- sinoite (Si2N2O), point defect Ni_Si, charge 0, spin 2, about C1 symmetry, nucleus: Ni with 1 O at 1.77 Å and 3 N at 1.84 to 1.90 Å, part of the defect and with the most spin: PBEsol on HSE06 geometries (remark: not checked against measurements) quadrupole coupling eQVzz/h of ⁶¹Ni -29.4 MHz